First-principles data

crystal, symmetry, case, theory, remark, result
C9H5CrNO4, P2_1/c, "Cl at the O position (ClO), Wyckoff 4e, x = 0.45, y = 0.62, z = 0.05", r²SCAN+rVV10 with HSE06 band edges, -, unpaired electrons (charge +1) 0.00; unpaired electrons (charge 0) 1; unpaired electrons (charge -1) 0.00
Zr4GeN2(001) surface, Cmcm, Zr termination above N, r²SCAN, -, work function 3.49 eV
InSe2(11-2) surface, C2/m, 2 Se termination above In, r²SCAN+rVV10, -, tensile surface stress averaged over directions 0.6 N/m
GeSe2 (germanium diselenide), Fdd2, "F at the Se position (FSe), site 16b, x/a = 0.06, y/b = 0.13, z/c = 0.67", HSE, -, transition level above valence band (+1/0) 1.40 eV; transition level below conduction band (+1/0) 1.08 eV; transition level above valence band (0/-1) 1.48 eV; transition level below conduction band (0/-1) 1.00 eV
NaZnPO4, P21/c, "interstitial H, in the growth that favours it most", r²SCAN with HSE06 band edges, -, formation energy with Fermi level at valence band top (charge +1) -1.70 eV; formation energy with Fermi level at valence band top (charge 0) 2.99 eV; formation energy with Fermi level at valence band top (charge -1) 6.46 eV
Ti2ZnN MAX phase(0001) surface, -, Zn termination above Ti, r²SCAN, -, work function 4.47 eV
Ag3PSe4, Pmn2_1, -, r²SCAN, -, nearest neighbours (P–Se) 2.23 Å; nearest neighbours (Ag–Se) 2.60 Å
Ca2Pt2ZnAl, Ibam, "(011) surface, ending in Pt over Ca", r²SCAN, -, outer atoms move out from slab middle (Pt) -0.34 Å
Ca2AgSi3(001) surface, Fmmm, a half-occupied layer of Ca termination above AgSi, r²SCAN, -, outer atoms move out from slab middle (Ca) -0.30 Å
scheelite-type zirconium germanate, -, Al at the Ge position (AlGe), r²SCAN with HSE06 band edges, further charges may be stable, transition level above valence band (0/-1) 1.05 eV; transition level below conduction band (0/-1) 4.72 eV
Li2SnS3, C2/c, "(001) surface, ending in half a plane of Li over 3 S", r²SCAN, -, outer atoms move out from slab middle (Li) -0.63 Å
MnNbO4(001) surface, C2/m, O termination above O and MnO, r²SCAN+U, -, calculated gap at face 0.63 eV
ScNi2P2, I4/mmm, "(103) surface, ending in Ni over P", r²SCAN, -, outer atoms move out from slab middle (Ni) -0.38 Å
ordered BaZr0.75Ti0.25O3(101) surface, P4/mmm, "a half-occupied layer of BaO termination above ZrO2 and BaO, from the bulk band edges", HSE, -, electron affinity 1.88 eV
MgZrN2, I4_1/amd, "Al at the Zr position (AlZr), at the chemical potential limit most favorable to the defect", r²SCAN with HSE06 band edges, -, formation energy with Fermi level in mid gap 1.99 eV
Ba3Al4O9, P-1, interstitial Al, HSE, further charges may be stable, transition level above valence band (+3/+2) 2.30 eV; transition level below conduction band (+3/+2) 3.12 eV; transition level above valence band (+2/+1) 3.09 eV; transition level below conduction band (+2/+1) 2.33 eV